Experiment gives AgF (Fm-3m) a band gap of 2.8 eV. Calculations on silver monofluoride (Pmmn, #59) with HSE06 yield a calculated bandgap energy of 1.0 eV. With HSE06, we obtain for Ag2HgGeSe3S (Cm, #8) a calculated bandgap energy of 0.8 eV. Calculations on Ra3SrPo4 (Cmmm, #65) with HSE06 yield a calculated bandgap energy of 2.2 eV. Calculations on MnAgZn (P4/nmm) with r2SCAN yield a calculated bandgap energy of 0.0 eV.